Calculated properties

Q: What does r2SCAN+rVV10 give for C2H3ClCuN(001) (space group #62) (2 H termination above C)?
A: The tensile surface stress averaged over directions is 0.0 N/m.

Task: estimate the r2SCAN+rVV10 result for SrSn4Te5(105) (space group #71) (SrSn4Te5 termination above SrSn4Te5).
Answer: tensile surface stress averaged over directions -0.2 N/m

Q: What does DFT (r2SCAN) give for La6Si7Br3(010) (space group #59) (La termination above Br)?
A: The tensile surface stress averaged over directions is 0.1 N/m.

Q: What does r2SCAN+rVV10 give for USb2O6(11-1) (space group #12) (2 O termination above O)?
A: The tensile surface stress averaged over directions is 0.7 N/m.

Q: What does DFT (r2SCAN) give for NiGa5(001) (space group #140) (a half-occupied layer of Ga termination above 2 Ga)?
A: The tensile surface stress averaged over directions is 1.6 N/m.

Q: What does DFT (r2SCAN) give for Zr6ON(0001) (space group #148) (a half-occupied layer of O termination above 3 Zr)?
A: The tensile surface stress averaged over directions is 0.9 N/m.

Task: estimate the DFT (r2SCAN) result for CaSi3(100) (space group #139) (4 Si termination above Si).
Answer: tensile surface stress averaged over directions 1.0 N/m

Task: estimate the r2SCAN+rVV10 result for HgCdTeS(11-20) (space group #160) (HgCdTeS termination above HgCdTeS).
Answer: tensile surface stress averaged over directions 0.5 N/m

Task: estimate the DFT (r2SCAN) result for Pd2B(010) (space group #58) (Pd termination above B).
Answer: tensile surface stress averaged over directions 0.7 N/m

Q: What does r2SCAN+rVV10 give for the (010) surface of HgZnTe2 (space group Pmc21) (ending in Te over Zn)?
A: The tensile surface stress averaged over directions is 0.3 N/m.

Q: What does DFT (r2SCAN) give for TiNiGe(100) (space group #62) (Ti termination above Ni)?
A: The tensile surface stress averaged over directions is -3.2 N/m.

Task: estimate the DFT (r2SCAN) result for delafossite silver gallium oxide(11-20) (space group #166) (AgGaO2 termination above AgGaO2).
Answer: tensile surface stress averaged over directions 0.9 N/m

Task: estimate the DFT (r2SCAN) result for L12 Cu3Ag(110) (space group #221) (a half-occupied layer of Cu termination above CuAg).
Answer: tensile surface stress averaged over directions 1.6 N/m

Q: What does DFT (r2SCAN) give for C14 Laves phase TbTc2(0001) (a half-occupied layer of Tc termination above Tb)?
A: The tensile surface stress averaged over directions is 2.9 N/m.

Q: What does DFT (r2SCAN) give for Cu2GeO3(010) (space group #9) (O termination above Cu)?
A: The tensile surface stress averaged over directions is 0.3 N/m.

Q: What does DFT (r2SCAN) give for YPt2In(0001) (space group #194) (a half-occupied layer of In termination above Pt)?
A: The tensile surface stress averaged over directions is 1.0 N/m.

Q: What does DFT (r2SCAN) give for Rh5B4(10-11) (space group #194) (Rh termination above Rh (out of RhB), B, B, B (out of RhB), Rh, B and Rh)?
A: The tensile surface stress averaged over directions is 4.3 N/m.

Task: estimate the DFT (r2SCAN) result for CsCl-type MgPd(110) (MgPd termination above MgPd).
Answer: tensile surface stress averaged over directions 1.5 N/m

Q: What does DFT (r2SCAN) give for C15 HfNi2(110) (a half-occupied layer of Ni termination above HfNi)?
A: The tensile surface stress averaged over directions is 0.8 N/m.

Task: estimate the r2SCAN+rVV10 result for BaSrTiSe4(10-1) (space group #11) (Sr termination above Se).
Answer: tensile surface stress averaged over directions 0.2 N/m

Q: What does DFT (r2SCAN) give for La5Pd2O12(11-2) (space group #12) (O termination above PdO4, O and 5 La)?
A: The tensile surface stress averaged over directions is 0.9 N/m.

Task: estimate the DFT (r2SCAN) result for rutile chromium dioxide(301) (space group #136) (O termination above Cr).
Answer: tensile surface stress averaged over directions -2.4 N/m

Task: estimate the r2SCAN+rVV10 result for In2Bi(11-20) (space group #194) (In2Bi termination above In2Bi).
Answer: tensile surface stress averaged over directions 0.8 N/m

Q: What does DFT (r2SCAN) give for the (111) surface plane of purple plague (AuAl2) (space group #225) (Al termination above Au)?
A: The tensile surface stress averaged over directions is 0.5 N/m.

Task: estimate the DFT (r2SCAN) result for the (120) surface of Cu2MnSiSe4 (space group Pmn21) (ending in CuSe over MnSe and Se).
Answer: tensile surface stress averaged over directions 0.0 N/m

Task: estimate the DFT (r2SCAN) result for SrP7(10-1) (space group #14) (Sr termination above P).
Answer: tensile surface stress averaged over directions 0.5 N/m

Task: estimate the DFT (r2SCAN) result for double perovskite lanthanum zinc titanate(010) (O termination above O and La).
Answer: tensile surface stress averaged over directions 1.1 N/m

Task: estimate the DFT (r2SCAN) result for InF2(11-1) (space group #15) (a half-occupied layer of In termination above F).
Answer: tensile surface stress averaged over directions 0.6 N/m

Task: estimate the r2SCAN+rVV10 result for C24H28Nd2O26(001) (space group #2) (O termination above H and HO) (remark: 4f levels left out).
Answer: tensile surface stress averaged over directions 0.0 N/m

Task: estimate the DFT (r2SCAN) result for AuSc3O6(100) (space group #2) (O termination above Sc).
Answer: tensile surface stress averaged over directions -0.3 N/m

Task: estimate the DFT (r2SCAN) result for C15b Laves phase MgCu4Sn(110) (a half-occupied layer of Cu termination above MgCu2Sn).
Answer: tensile surface stress averaged over directions 0.9 N/m

Task: estimate the DFT (r2SCAN) result for perovskite-type SmRh3B(110) (a half-occupied layer of Rh termination above SmRhB).
Answer: tensile surface stress averaged over directions 2.0 N/m